Calculated properties

Rh2Ca in Fd-3m, neutral N at an interstitial site (N_i), 24-site supercell
functional: optB88-vdW
near-Fermi-level density of states (DOS, window half-width ≈ 0.4 eV): 0.902 states/eV per atom

hafnium(IV) telluride (HfTe2) in P63mc, neutral native Hf interstitial (Hf_i), 24-site supercell
functional: HSE06+D3(BJ)
near-Fermi-level density of states (DOS, window half-width ≈ 0.4 eV): 0.341 states/eV per atom

Nb5S4 in I4/m, substitutional Te on the S site (TeS), 1 out of 12
functional: HSE12s
near-Fermi-level density of states (DOS, window half-width ≈ 0.4 eV): 0.384 states/eV per atom

AgSnSi2Te4 in P2/m
functional: r2SCAN meta-GGA
near-Fermi-level density of states (DOS, window half-width ≈ 0.4 eV): 0.323 states/eV per atom